Simulation summary

the study of doping limits (r²SCAN+rVV10, against HSE06's band edges) predicts that CsDySe2 (R-3m) has a p-type doping limit above the valence-band top of -0.54 eV, a n-type doping limit below the conduction-band bottom of -1.08 eV and a higher doping limit of -0.54 eV.
the study of doping limits (r²SCAN+rVV10, against HSE06's band edges) predicts that ordered RuTe0.25Se1.75 (R3) has a p-type doping limit above the valence-band top of -0.25 eV and a n-type doping limit below the conduction-band bottom of -1.26 eV.
the study of doping limits (r²SCAN, against HSE06's band edges) predicts that Ba2O(O2) (P4/nmm) has a p-type doping limit above the valence-band top of -0.04 eV and a n-type doping limit below the conduction-band bottom of 1.56 eV.
the study of doping limits (r²SCAN, against HSE06's band edges) predicts that ordered CoAs0.5P1.5 (P21) has a p-type doping limit above the valence-band top of -0.30 eV and a n-type doping limit below the conduction-band bottom of -0.76 eV.
the study of doping limits (r²SCAN, against HSE06's band edges) predicts that InAl4As5 (P21) has a p-type doping limit above the valence-band top of -0.55 eV, a n-type doping limit below the conduction-band bottom of -0.02 eV and a higher doping limit of -0.02 eV.
the study of doping limits (r²SCAN, against HSE06's band edges) gives Na2ZnGeO4 (Pc) a p-type doping limit above the valence-band top of 1.57 eV and a n-type doping limit below the conduction-band bottom of -0.18 eV.
the study of doping limits (r²SCAN, against HSE06's band edges) predicts that MgGa3SnP5 (P1) has a p-type doping limit above the valence-band top of 0.80 eV, a n-type doping limit below the conduction-band bottom of 0.86 eV and a lower doping limit of 0.80 eV.
the study of doping limits (r²SCAN, against HSE06's band edges) gives CaSn3O7 (P-1) a p-type doping limit above the valence-band top of 1.68 eV and a n-type doping limit below the conduction-band bottom of -1.02 eV.